Calculated properties

Compound & Symmetry & System & Method & Result & measured \\
\hline
Ge3PO4F3 & P1 & - & DFT-PBEsol & lattice constant a 4.547 Å; lattice constant b 6.831 Å; lattice constant c 6.905 Å; density 3.447 g/cm³; mean distance to the nearest neighbour 1.736 Å & - \\
Gd$_{2}$S$_{2}$Te & #139 & - & DFT-PBEsol & volume 26.2 Å³ per atom & - \\
CsRbV$_{2}$N$_{4}$ & #216 & -1.2% biaxial strain in the (001) plane & DFT-HSE06 & calculated band gap 1.28 eV & - \\
tin monotelluride & #62 & +0.8% biaxial strain in the (100) plane & DFT-HSE06 & calculated band gap 0.68 eV & unstrained SnTe (rock salt): band gap = 0.18 eV (300 K, direct) \\